Simulation summary

According to PBE0-D3(BJ)/SMD//B3LYP-D4, H₃PO₄-assisted water attack on Si(SiH₃)₃–Cl (molecular model of halogen-etched silicon) with Si–Cl bond rupture in aqueous solution (3 additional explicit water molecules, 1 M etchant, associative mechanism) (remark: this method missed its lab check) has a Δ‡G at 25 °C (greatest increase from the reactants or any preceding local minimum) of 44.5 kJ/mol and a log10(k_Eyring/s⁻¹) per bond at 25 °C with 1 mol/L etchant of 5.0.

At the PBE0-D3(BJ)/SMD//B3LYP-D4 level, the breaking of the Sn-O bond in a cluster model of SnO₂, Sn(OH)₃-OSn(OH)₃, on reaction with Cl⁻ in the aqueous phase (explicit solvation by 3 further H2O, 1 mol dm⁻³ etchant, mechanism in which the metal first coordinates the new ligand) (remark: this method missed its lab check; the metal has fewer neighbors than in many solids, so may react far more easily than its film; the metal may hold too few waters; ωB97M-V's barriers on metals are below measured ones; forms with a further bridge, which can be much lower, were left out) shows a Δ‡G at 25 °C (greatest increase from the reactants or any preceding local minimum) of 41.1 kJ/mol and a log10(k_Eyring/s⁻¹) per bond at 25 °C with 1 mol/L etchant of 5.6.

According to r2SCAN-D4/SMD//B3LYP-D4, Zn-O bond cleavage in Zn(OH)(H₂O)₂-OZn(OH)(H₂O)₂ (a cluster model for In, Ga, Zn or Sn oxides such as IGZO or ITO) by aqueous HF (extra explicit H2O: 3, etchant: 1 mol/L, path: alternative to lowest found, mechanism: metal binds incoming group first) (remark: this method missed its lab check; the metal has fewer neighbors than in many solids, so may react far more easily than its film; the metal may hold too few waters; ωB97M-V's barriers on metals are below measured ones; forms with a further bridge, which can be much lower, were left out) has a Δ‡G at 25 °C (greatest increase from the reactants or any preceding local minimum) of 38.5 kJ/mol.

At the ωB97M-V/SMD//B3LYP-D4 level, H₂F₃⁻-induced Si–Si cleavage of SiH(SiH₃)₂-SiH₃ in water (cluster model for Si) (with 3 extra explicit water molecules and 1 M etchant, via a direct route with no adduct, other than the lowest route identified) (remark: this method missed its lab check) shows a Δ‡G at 25 °C (greatest increase from the reactants or any preceding local minimum) of 114.6 kJ/mol.

According to PBE0-D3(BJ)/SMD//B3LYP-D4, Si–Sn bond cleavage in SiF₃-SnH₃ (a cluster model of SiGeSn) by HF in aqueous solution (3 additional explicit water molecules, 1 M etchant, associative mechanism) (remark: this method missed its lab check) has a Δ‡G at 25 °C (greatest increase from the reactants or any preceding local minimum) of 57.4 kJ/mol and a log10(k_Eyring/s⁻¹) per bond at 25 °C with 1 mol/L etchant of 2.7.

At the ωB97M-V/C-PCM//B3LYP-D4 level, HF₂⁻-induced Si–O scission of Si(NH₂)₂(OH)-OSiH₃ (SiON cluster model) in water (3 additional explicit water molecules, 1 M etchant, associative mechanism, second alternative to the lowest pathway found) (remark: this method missed its lab check) shows a Δ‡G at 25 °C (greatest increase from the reactants or any preceding local minimum) of 71.5 kJ/mol.

According to ωB97M-V/SMD//B3LYP-D4, HF-promoted Si–O hydrolysis in water of Si(OSiH₃)₂(CH₃)-OSiH₃ (a cluster model of low-k organosilicate glass) (3 additional explicit water molecules, 1 M etchant, associative pathway, not the lowest path found) (remark: this method missed its lab check) has a Δ‡G at 25 °C (greatest increase from the reactants or any preceding local minimum) of 106.6 kJ/mol.

At the ωB97M-V/SMD//B3LYP-D4 level, the oxidation of the Ge–Si bond in the SiGe cluster model GeH₂(SiH₃)-SiH₃ by Cl₂ in aqueous solution (3 additional explicit water molecules, 1 M etchant, single-step oxidation) (remark: this method missed its lab check; ωB97M-V's barriers for Ge and SiGe are far above those from measured etch rates) shows a Δ‡G at 25 °C (greatest increase from the reactants or any preceding local minimum) of 103.7 kJ/mol, a log10(k_Eyring/s⁻¹) per bond at 25 °C with 1 mol/L etchant of -5.4 and an Eyring log(k2/M⁻¹ s⁻¹) per bond at 25 °C and infinite dilution of -5.4.

At the PBE0-D3(BJ)/SMD//B3LYP-D4 level, the oxidation of the Ge–Ge bond in the germanium cluster model Ge(OH)₃–GeH₃ by HO₂⁻ in aqueous solution (1 M etchant, +3 explicit H2O, multi-step oxidation) (remark: this method missed its lab check; ωB97M-V's barriers for Ge and SiGe are far above those from measured etch rates) shows a Δ‡G at 25 °C (greatest increase from the reactants or any preceding local minimum) of 59.5 kJ/mol and a log10(k_Eyring/s⁻¹) per bond at 25 °C with 1 mol/L etchant of 2.4.

At the r2SCAN-D4/SMD//B3LYP-D4 level, the aqueous oxidation of the Si-H bond of Si(OSiH3)3-H (a cluster model of silicon's native oxide) by ClO⁻ (1 M etchant, +3 explicit H2O, multi-step oxidation) (remark: this method missed its lab check) shows a Δ‡G at 25 °C (greatest increase from the reactants or any preceding local minimum) of 40.2 kJ/mol and a log10(k_Eyring/s⁻¹) per bond at 25 °C with 1 mol/L etchant of 5.7.

At the ωB97M-V/SMD//B3LYP-D4 level, the aqueous cleavage of the Si-O bond of Si(C3H7)(OH)2-OSiH3 (a cluster model of a low-k film or a silane's monolayer) by acid hydrolysis with H3O⁺ (3 further explicit waters, etchant at 1 mol/L, associative path) (remark: this method missed its lab check; probably too high, as the hydronium must stay beside the bond) shows a Δ‡G at 25 °C (greatest increase from the reactants or any preceding local minimum) of 89.4 kJ/mol, a log10(k_Eyring/s⁻¹) per bond at 25 °C with 1 mol/L etchant of -2.9 and an Eyring log(k2/M⁻¹ s⁻¹) per bond at 25 °C and infinite dilution of -2.9.

At the r2SCAN-D4/SMD//B3LYP-D4 level, Ge–Si bond oxidation by H₂O₂ in aqueous solution for the Ge(OSiH₃)₂(SiH₃)-SiH₃ cluster model of SiGe beneath its native oxide (1 M etchant, +3 explicit H2O, multi-step oxidation) (remark: this method missed its lab check; ωB97M-V's barriers for Ge and SiGe are far above those from measured etch rates) shows a Δ‡G at 25 °C (greatest increase from the reactants or any preceding local minimum) of 76.4 kJ/mol and a log10(k_Eyring/s⁻¹) per bond at 25 °C with 1 mol/L etchant of -0.6.